DFT results

We ran r2SCAN+rVV10 on BiTlLiK [#160] and found that its Li–Bi nearest-neighbor distance is 2.79 Å, its Li–Tl nearest-neighbor distance is 3.22 Å and its K–Tl nearest-neighbor distance is 3.61 Å.
We ran r2SCAN on AlSnS2 [I4/mcm] and found that its Al–S nearest-neighbor distance is 2.29 Å and its Sn–S nearest-neighbor distance is 2.99 Å.
We ran r2SCAN on Mg8Au2In [C2/m] and found that its Mg–Au nearest-neighbor distance is 2.65 Å and its Mg–In nearest-neighbor distance is 3.01 Å.
We ran r2SCAN+rVV10 on Ba5SiAt4 [#87] and found that its Ba–Si nearest-neighbor distance is 3.19 Å and its Ba–At nearest-neighbor distance is 3.56 Å.